First-principles data

* triclinic CsScH₂As₂O₈ (space group P1̄): r2SCAN shifted to the HSE06 gap onset of direct absorption at 1 per μm 6.55 eV, theoretical onset above band gap 0.45 eV, onset of direct absorption at 10 per μm 6.93 eV, direct absorption at 589 nm 0.00 per μm, efficiency of an ideal solar cell 0.5 μm thick by direct absorption 0.0 %
* orthorhombic MgAlCrS₄ (space group Imma): r2SCAN shifted to the HSE06 gap onset of direct absorption at 1 per μm 3.07 eV, theoretical onset above band gap 0.28 eV, onset of direct absorption at 10 per μm 3.41 eV, direct absorption at 589 nm 0.00 per μm, efficiency of an ideal solar cell 0.5 μm thick by direct absorption 3.5 %
* rhombohedral Ba₃GdInS₆ (space group R3̄c): r2SCAN+rVV10 shifted to the HSE06 gap onset of direct absorption at 1 per μm 3.59 eV, theoretical onset above band gap 0.18 eV, onset of direct absorption at 10 per μm 3.76 eV, direct absorption at 589 nm 0.00 per μm, efficiency of an ideal solar cell 0.5 μm thick by direct absorption 0.9 %
* Sm2TiO5 (space group Pnma): r2SCAN shifted to the HSE06 gap (remark: 4f levels left out) onset of direct absorption at 1 per μm 5.31 eV, theoretical onset above band gap 0.11 eV, onset of direct absorption at 10 per μm 5.53 eV, direct absorption at 589 nm 0.00 per μm, efficiency of an ideal solar cell 0.5 μm thick by direct absorption 0.0 %
* LuPaO4 (space group P4/mmm): r2SCAN shifted to the HSE06 gap onset of direct absorption at 1 per μm 4.77 eV, theoretical onset above band gap 0.82 eV, onset of direct absorption at 10 per μm 5.23 eV, direct absorption at 589 nm 0.00 per μm, efficiency of an ideal solar cell 0.5 μm thick by direct absorption 0.0 %
* monoclinic TlAc(SeO₄)₂ (space group C2/m): r2SCAN shifted to the HSE06 gap onset of direct absorption at 1 per μm 5.46 eV, theoretical onset above band gap 0.13 eV, onset of direct absorption at 10 per μm 5.93 eV, direct absorption at 589 nm 0.00 per μm, efficiency of an ideal solar cell 0.5 μm thick by direct absorption 0.0 %
* tetragonal Rb₂SnBrCl₅ (space group I4mm): r2SCAN+rVV10 shifted to the HSE06 gap onset of direct absorption at 1 per μm 3.75 eV, theoretical onset above band gap 0.45 eV, onset of direct absorption at 10 per μm 4.61 eV, direct absorption at 589 nm 0.00 per μm, efficiency of an ideal solar cell 0.5 μm thick by direct absorption 0.7 %
* monoclinic bismuthyl fluoride (BiOF) (space group P2₁/c): r2SCAN shifted to the HSE06 gap+SOC onset of direct absorption at 1 per μm 3.93 eV, theoretical onset above band gap 0.03 eV, onset of direct absorption at 10 per μm 4.16 eV, direct absorption at 589 nm 0.00 per μm, efficiency of an ideal solar cell 0.5 μm thick by direct absorption 0.1 %
* monoclinic AgCu₂F₆ (space group P2₁/c): r2SCAN shifted to the HSE06 gap onset of direct absorption at 1 per μm 2.86 eV, theoretical onset above band gap 0.08 eV, onset of direct absorption at 10 per μm 2.88 eV, direct absorption at 589 nm 0.00 per μm, efficiency of an ideal solar cell 0.5 μm thick by direct absorption 6.0 %
* rhombohedral TlYIn₂O₆ (space group R3): r2SCAN shifted to the HSE06 gap onset of direct absorption at 1 per μm 2.93 eV, theoretical onset above band gap 0.34 eV, onset of direct absorption at 10 per μm 3.62 eV, direct absorption at 589 nm 0.00 per μm, efficiency of an ideal solar cell 0.5 μm thick by direct absorption 4.9 %
* monoclinic dizinc pyrophosphate (Zn₂P₂O₇) (space group C2): r2SCAN shifted to the HSE06 gap onset of direct absorption at 1 per μm 6.56 eV, theoretical onset above band gap 0.60 eV, onset of direct absorption at 10 per μm 7.34 eV, direct absorption at 589 nm 0.00 per μm, efficiency of an ideal solar cell 0.5 μm thick by direct absorption 0.0 %
* rhombohedral Bi₃Mg₂Sb₃O₁₄ (space group R3̄m): r2SCAN shifted to the HSE06 gap+SOC onset of direct absorption at 1 per μm 3.92 eV, theoretical onset above band gap 0.37 eV, onset of direct absorption at 10 per μm 4.24 eV, direct absorption at 589 nm 0.00 per μm, efficiency of an ideal solar cell 0.5 μm thick by direct absorption 0.2 %
* trigonal LiSrIrF₆ (space group P312): r2SCAN shifted to the HSE06 gap onset of direct absorption at 1 per μm 4.85 eV, theoretical onset above band gap 0.08 eV, onset of direct absorption at 10 per μm 8.81 eV, direct absorption at 589 nm 0.00 per μm, efficiency of an ideal solar cell 0.5 μm thick by direct absorption 0.0 %
* triclinic C₁₄H₁₅IO₄S (space group P1̄): r2SCAN+rVV10 shifted to the HSE06 gap onset of direct absorption at 1 per μm 4.48 eV, theoretical onset above band gap 0.11 eV, onset of direct absorption at 10 per μm 4.51 eV, direct absorption at 589 nm 0.00 per μm, efficiency of an ideal solar cell 0.5 μm thick by direct absorption 0.0 %
* hexagonal lithium cadmium borate: r2SCAN shifted to the HSE06 gap onset of direct absorption at 1 per μm 4.99 eV, theoretical onset above band gap 1.10 eV, onset of direct absorption at 10 per μm 5.98 eV, direct absorption at 589 nm 0.00 per μm, efficiency of an ideal solar cell 0.5 μm thick by direct absorption 0.0 %
* tetragonal CaAu₂O₄ (space group I4₁/a): r2SCAN shifted to the HSE06 gap onset of direct absorption at 1 per μm 3.71 eV, theoretical onset above band gap 0.35 eV, onset of direct absorption at 10 per μm 4.23 eV, direct absorption at 589 nm 0.00 per μm, efficiency of an ideal solar cell 0.5 μm thick by direct absorption 0.7 %
* triclinic C₁₆H₁₄N₂NiO₅ (space group P1̄): r2SCAN+rVV10 shifted to the HSE06 gap onset of direct absorption at 1 per μm 3.96 eV, theoretical onset above band gap 0.50 eV, onset of direct absorption at 10 per μm 4.58 eV, direct absorption at 589 nm 0.00 per μm, efficiency of an ideal solar cell 0.5 μm thick by direct absorption 0.3 %
* tetragonal Rb₂BaSnSe₄ (space group I4̄2m): r2SCAN+rVV10 shifted to the HSE06 gap onset of direct absorption at 1 per μm 2.83 eV, theoretical onset above band gap 0.03 eV, onset of direct absorption at 10 per μm 3.22 eV, direct absorption at 589 nm 0.00 per μm, efficiency of an ideal solar cell 0.5 μm thick by direct absorption 6.7 %
* tetragonal KLaTiO₄ (space group P4/nmm): r2SCAN shifted to the HSE06 gap onset of direct absorption at 1 per μm 4.33 eV, theoretical onset above band gap 0.20 eV, onset of direct absorption at 10 per μm 5.37 eV, direct absorption at 589 nm 0.00 per μm, efficiency of an ideal solar cell 0.5 μm thick by direct absorption 0.0 %
* rhombohedral K₃Tl₃CdF₈ (space group R3̄m): r2SCAN shifted to the HSE06 gap onset of direct absorption at 1 per μm 4.79 eV, theoretical onset above band gap 0.00 eV, onset of direct absorption at 10 per μm 5.00 eV, direct absorption at 589 nm 0.00 per μm, efficiency of an ideal solar cell 0.5 μm thick by direct absorption 0.0 %
* tetragonal Rb₂MnV₂O₇ (space group P4₂/mnm): r2SCAN+U shifted to the HSE06 gap onset of direct absorption at 1 per μm 3.77 eV, theoretical onset above band gap 0.00 eV, onset of direct absorption at 10 per μm 3.78 eV, direct absorption at 589 nm 0.00 per μm, efficiency of an ideal solar cell 0.5 μm thick by direct absorption 0.3 %
* RbUO2(NO3)3 (space group R-3c): r2SCAN shifted to the HSE06 gap onset of direct absorption at 1 per μm 4.93 eV, theoretical onset above band gap 0.00 eV, onset of direct absorption at 10 per μm 5.50 eV, direct absorption at 589 nm 0.00 per μm, efficiency of an ideal solar cell 0.5 μm thick by direct absorption 0.0 %
* monoclinic BaFeF₅ (space group C2/c): r2SCAN+U shifted to the HSE06 gap onset of direct absorption at 1 per μm 4.99 eV, theoretical onset above band gap 0.06 eV, onset of direct absorption at 10 per μm 5.96 eV, direct absorption at 589 nm 0.00 per μm, efficiency of an ideal solar cell 0.5 μm thick by direct absorption 0.0 %
* monoclinic Rb₃SmDy₂S₆ (space group C2/m): r2SCAN+rVV10 shifted to the HSE06 gap (remark: 4f levels left out) onset of direct absorption at 1 per μm 3.79 eV, theoretical onset above band gap 0.62 eV, onset of direct absorption at 10 per μm 3.87 eV, direct absorption at 589 nm 0.00 per μm, efficiency of an ideal solar cell 0.5 μm thick by direct absorption 0.3 %
* monoclinic ZnCoF₅ (space group C2/c): r2SCAN+U shifted to the HSE06 gap onset of direct absorption at 1 per μm 4.15 eV, theoretical onset above band gap 0.25 eV, onset of direct absorption at 10 per μm 4.82 eV, direct absorption at 589 nm 0.00 per μm, efficiency of an ideal solar cell 0.5 μm thick by direct absorption 0.0 %
* La2TeS2 (space group P-3m1): r2SCAN+rVV10 shifted to the HSE06 gap onset of direct absorption at 1 per μm 3.24 eV, theoretical onset above band gap 0.63 eV, onset of direct absorption at 10 per μm 3.52 eV, direct absorption at 589 nm 0.00 per μm, efficiency of an ideal solar cell 0.5 μm thick by direct absorption 2.1 %
* Cs2NdGdS4 (space group P-3m1): r2SCAN+rVV10 shifted to the HSE06 gap (remark: 4f levels left out) onset of direct absorption at 1 per μm 3.47 eV, theoretical onset above band gap 0.41 eV, onset of direct absorption at 10 per μm 3.62 eV, direct absorption at 589 nm 0.00 per μm, efficiency of an ideal solar cell 0.5 μm thick by direct absorption 1.4 %
* triclinic C₁₈H₁₂Cl₃OP (space group P1̄): r2SCAN+rVV10 shifted to the HSE06 gap onset of direct absorption at 1 per μm 4.51 eV, theoretical onset above band gap 0.03 eV, onset of direct absorption at 10 per μm 4.83 eV, direct absorption at 589 nm 0.00 per μm, efficiency of an ideal solar cell 0.5 μm thick by direct absorption 0.0 %
* triclinic C₁₀H₁₂MnO₄P (space group P1̄): r2SCAN+rVV10 shifted to the HSE06 gap onset of direct absorption at 1 per μm 4.76 eV, theoretical onset above band gap 0.36 eV, onset of direct absorption at 10 per μm 4.81 eV, direct absorption at 589 nm 0.00 per μm, efficiency of an ideal solar cell 0.5 μm thick by direct absorption 0.0 %
* Tl2PbCl2F2 (space group I4/mmm): r2SCAN shifted to the HSE06 gap+SOC onset of direct absorption at 1 per μm 3.12 eV, theoretical onset above band gap 0.02 eV, onset of direct absorption at 10 per μm 3.79 eV, direct absorption at 589 nm 0.00 per μm, efficiency of an ideal solar cell 0.5 μm thick by direct absorption 3.2 %
* Cs3Na2I3Br2 (space group I4/mmm): r2SCAN+rVV10 shifted to the HSE06 gap onset of direct absorption at 1 per μm 4.88 eV, theoretical onset above band gap 0.24 eV, onset of direct absorption at 10 per μm 5.62 eV, direct absorption at 589 nm 0.00 per μm, efficiency of an ideal solar cell 0.5 μm thick by direct absorption 0.0 %
* triclinic C₃₃H₂₄N₄ (space group P1): r2SCAN+rVV10 shifted to the HSE06 gap onset of direct absorption at 1 per μm 3.04 eV, theoretical onset above band gap 0.30 eV, onset of direct absorption at 10 per μm 3.04 eV, direct absorption at 589 nm 0.00 per μm, efficiency of an ideal solar cell 0.5 μm thick by direct absorption 3.7 %